## MgTiNb2 (P4/nmm, no. 129)
r²SCAN results
volume: 19.0 Å³ per atom

## SbB2O3F3 (Cm, no. 8)
r2SCAN+rVV10 results
volume: 10.7 Å³ per atom